Pt(111) deposited on B-type pentoxide-structured Nb$_{2}$O$_{5}$(100) / r2SCAN+rVV10 with HSE06 band edges / electron barrier height 0.78 eV
W(110) deposited on monazite-structured LaPO$_{4}$(010) / r2SCAN+rVV10 with HSE06 band edges / electron barrier height 3.19 eV
a-NbTaO$_{5}$ deposited on 4H-SiC / r2SCAN with hybrid band edges (remark: a learned potential made the glass; this method failed a lab check: barrier for electrons) / electron tunneling barrier 0.054 eV
Pd/GaN interface with Pd(001) ∥ GaN(0001) / r2SCAN (remark: the cell has a built-in field; an idealized interface; this method failed its lab check on Si and Ge) / Schottky barrier height for electrons 1.34 eV / Schottky barrier height to p-type material, φ$_{Bp}$ 1.01 eV
film of monoclinic CuAl(10-1) on orthorhombic Cs$_{2}$S$_{3}$(110) / r2SCAN+rVV10 with HSE06 band edges (remark: this method failed a lab check: a barrier's change between two metals on one substrate) / electron barrier height 1.87 eV / hole barrier height 0.54 eV
IrO2 on Ge(111) / r2SCAN with HSE06 band edges (remark: this method failed its lab check) / electron barrier height 0.44 eV / hole barrier height 0.22 eV
film of hexagonal ScB$_{2}$(0001) on cubic CoAl$_{2}$O$_{4}$(111) / r2SCAN+rVV10 with HSE06 band edges (remark: this method failed a lab check: a barrier's change between two metals on one substrate) / electron barrier height 3.49 eV / hole barrier height 1.60 eV
Nb5Te4 on InP(110) / r2SCAN with HSE06 band edges (remark: this method failed its lab check) / electron barrier height 0.66 eV / hole barrier height 0.68 eV
P3121 IrGe4(10-10) on C2221 Y3TaO7(110) / r2SCAN+rVV10 with HSE06 band edges (remark: this method failed a lab check: a barrier's change between two metals on one substrate) / electron barrier height 1.23 eV / hole barrier height 3.83 eV
GdSi on Si(001), with segregated Se / r2SCAN with HSE06 band edges (remark: this method failed its lab check; 4f levels left out) / electron barrier height 0.33 eV / hole barrier height 0.79 eV
Pt(111) contact to GaTe monolayer / r2SCAN+rVV10 with HSE06 band edges (remark: this method failed a lab check: a barrier's change between two contacts, against spectra) / electron barrier height 0.946 eV / hole barrier height 1.176 eV
TiNi$_{2}$Ga on top of AlGaAs$_{2}$(110) / r2SCAN with HSE06 band edges (remark: this method failed its lab check) / electron barrier height 0.74 eV / hole barrier height 1.00 eV
AuGa on top of diamond(111) / r2SCAN with HSE06 band edges (remark: this method failed its lab check) / electron barrier height 4.31 eV / hole barrier height 0.99 eV
NiAl(110) deposited on fluorite-structured ThO$_{2}$(111) / r2SCAN+rVV10 with HSE06 band edges / electron barrier height 2.33 eV
NbH$_{2}$ on top of GaN(0001) / r2SCAN with HSE06 band edges (remark: this method failed its lab check) / electron barrier height 1.14 eV / hole barrier height 2.01 eV
YGe on top of H-terminated diamond(001) / r2SCAN with HSE06 band edges (remark: this method failed its lab check) / electron barrier height 4.94 eV / hole barrier height 0.35 eV